strontium disulfide [No. 140] by DD-r2SCANH with spin-orbit coupling → minimum direct energy gap less the fundamental gap with the dielectric-dependent hybrid DD-r²SCANH 0.71 eV
K2ZnSi2O6 [No. 20] by DD-r2SCANH with spin-orbit coupling → minimum direct energy gap less the fundamental gap with the dielectric-dependent hybrid DD-r²SCANH 0.00 eV